DFT results

We ran r²SCAN on the (110) surface of Co2Hf3Si4 (C2/m) (10.7 Å film) and found that its mean distance to the nearest neighbour is 2.359 Å, its distance between the film's outermost nuclei is 9.429 Å and its shortest distance between two atoms is 2.160 Å. We ran HSE06 on a two-dimensional structure of ZrTiSe2Te2 and found that its work function is 5.0 eV. When an Al-for-Si substitution (Al_Si) (site 1 of 2) in Ge3Si2C (P3m1, trigonal) (1 of 18 replaced) is calculated with PBEsol (remark: doubtful), the substitution energy is 0.5 eV. When a (101)-oriented YAu4Sn surface (P4/mmm, tetragonal) (thickness t = 13.5 Å) is calculated with PBEsol, the density of states within about 0.2 eV of the Fermi level is 0.386 states/eV per atom. When a (110)-oriented TiNb2Mo surface (Fm-3m, cubic) (thickness t = 11.3 Å) is calculated with HSE06 (remark: doubtful: it includes the strain energy of another functional's geometry), the surface energy is 2.3 J/m². We ran PBEsol on Sc13Cu11B2O26 (P1, triclinic) (two dopants in close proximity) (remark: doubtful: the cells may differ in a second way, such as a distortion that only some of them made, so their differences needn't come from the stated change) and found that its interaction energy of the pair (negative for attraction) is -3.833 eV. When Cd substituting for Al in beta-Al2TiO5 (Cmcm) (1 in 12) is calculated with LDA, the net spin moment of the cell is 1 μB and the largest spin moment on one atom is 0.221 μB. We ran PBEsol on LaPt2Au2 (Immm, orthorhombic) and found that its density is 15.46 g/cm³, its mean distance to the nearest neighbour is 2.663 Å, its lattice constant a is 4.823 Å, its lattice constant b is 6.028 Å, its lattice constant c is 6.819 Å and its mean distance from Au to its 9 nearest neighbours is 2.953 Å. When Sr2RhGa6 (P-3m1, trigonal) is calculated with PBEsol, the density of states within about 0.2 eV of the Fermi level is 0.457 states/eV per atom. We ran optB88-vdW on a (11-20)-oriented Al4N3P surface (P3m1, trigonal) (thickness t = 8.2 Å) and found that its electron affinity is 3.6 eV. Experimentally, undoped SrO (Fm-3m) has a band gap of 5.8 eV. We ran PBEsol+D3(BJ) on a H-for-O substitution (H_O) in rock-salt SrO (Fm-3m, cubic) (1 of 16 replaced) and found that its theoretical widest gap near the Fermi level is 3.162 eV and its theoretical gap between filled and empty levels is 0.000 eV. When a neutral O monovacancy (V_O) (4-fold site) in Sr2MgRhO6 (I4/m, tetragonal) (30-atom simulation cell) is calculated with vdW-DF2 (remark: not the ground state; doubtful: a missing or small moment may come from starting with too little spin, or none), the net spin moment of the cell is 0.670 μB and the largest spin moment on one atom is 0.243 μB. We ran PBEsol+U on Bi substituting for Ti (5-fold site) in TiO2(B) (C2/m) (1 in 12) and found that its net spin moment of the cell is 0.999 μB and its largest spin moment on one atom is 0.182 μB. We ran PBEsol on a neutral Hf-on-In antisite in HfTi2In (P4/mmm) (32-atom cell, from the pure elements) and found that its defect formation energy is 1.1 eV. We ran BEEF-vdW on a (100)-oriented Fe3PtNi2 surface (Pmma, orthorhombic) (thickness t = 7.3 Å) (remark: doubtful: it includes the strain energy of another functional's geometry) and found that its surface energy is 2.2 J/m². When a two-dimensional structure of Hf2S3Se (P-3m1, trigonal) (layer count 1) is calculated with HSEsol, the theoretical band gap is 1.6 eV. We ran r²SCAN+rVV10 on a neutral In-on-Ga antisite defect (In_Ga) in In2Ga2SnO8 (C2/m, monoclinic) (39-atom simulation cell, with respect to the elemental phases) and found that its defect formation energy is 0.8 eV. When an As-for-Se substitution (As_Se) in ZnGa2Se4 (P-42m, tetragonal) (1 of 16 replaced) is calculated with LDA, the net spin moment of the cell is 0.998 μB and the largest spin moment on one atom is 0.303 μB. When Ba4SrCaN2Bi2 (Cmmm, orthorhombic) is calculated with r²SCAN, the energy of mixing from Ba2SrNBi and Ba2CaNBi in the P4/mmm structure is -2.922 meV/atom. We ran PBEsol on Ba2As (I4/mmm) and found that its density of states within about 0.4 eV of the Fermi level is 0.645 states/eV per atom. When CoPt3Ni2 (Cmmm, orthorhombic) is calculated with r²SCAN (remark: doubtful: it includes the strain energy of another functional's geometry), the energy of formation is -0.1 eV per atom. When a (110)-oriented CoPtZn2 surface (Fm-3m, cubic) (thickness t = 6.2 Å) is calculated with PBEsol, the surface energy is 1.8 J/m². We ran HSE06 on a (100)-oriented NbIr2Cu surface (I4/mmm, tetragonal) (thickness t = 7.9 Å) and found that its work function is 4.5 eV. When a Ru-for-Zr substitution (Ru_Zr) in rock-salt ZrN (doped with 12.5% ruthenium) is calculated with rev-vdW-DF2, the density of states within about 0.4 eV of the Fermi level is 0.363 states/eV per atom.